DFT results

monoclinic V5Te4 (space group #12), wavelength: 633, thickness: 10
functional: r2SCAN
remark: only rough, in a semimetal
intermediate-to-maximum principal plasma frequency ratio: 0.59

tetragonal YGaO (space group #129)
functional: r2SCAN+rVV10
intermediate-to-maximum principal plasma frequency ratio: 1

antiperovskite Sc3AlC
functional: r2SCAN
remark: only rough, in a semimetal
intermediate-to-maximum principal plasma frequency ratio: 1